Calculated properties

At the SevenNet-0 (machine-learned potential) level, InAgSn2O6 (space group I-42m) shows a heat of formation of -1.24 eV per atom.
At the PBE+D3(BJ) level, ordered InSe0.625S0.375 (space group P3m1) shows an effective mass of electrons of 0.10 m₀.
According to r2SCAN+rVV10, ordered Ba0.5Sr0.5ZnOS (space group Amm2) (-2.25% biaxial strain in the (001) plane, other dimensions held) has an effective mass of electrons of 0.42 m₀.
According to DFT-LDA, TaNb2C3 (space group Immm) (-1% biaxial strain in the (001) plane) (remark: without LO-TO splitting) has a highest Γ-point phonon frequency of 650 cm-1.
According to GGA-PBE, Li3Fe3NbO8 (space group R-3m) (+1.5% uniaxial strain along [0001]) has a magnetic moment of 0.93 μB/atom.
According to PET-OMat-S (machine-learned potential), HfCrN2 (space group P-6m2) has a bulk modulus K of 285 GPa.
At the BLYP level, MgGe2O5 (space group Cmcm) (at 5 GPa) shows an effective mass of electrons of 0.31 m₀.
At the GGA-PBEsol level, monoclinic K2SnCl6 (+2.4% biaxial strain in the (010) plane) (remark: doubtful) shows a hole effective mass (harmonic mean over directions) of 3.074 m₀.
According to EAM (force field), Fe2Co3Pd3 (space group Pmmm) has a mean atomic volume of 12.8 Å³ per atom.
At the GGA-PBE level, ordered Mo0.5W0.5O3 (space group P4mm) (+1.5% uniaxial strain along [100]) shows a mean atomic volume of 14.4 Å³ per atom.
At the SevenNet-0 (machine-learned potential) level, β-CoGa (+2% biaxial strain in the (110) plane) (remark: without LO-TO splitting) shows a highest Γ-point phonon frequency of 202 cm-1.
According to DFT-LDA, a two-dimensional structure of NbMoTe4 has a D(E) averaged from about 0.2 eV below to about 0.2 eV above E_F of 0.758 states/eV per atom.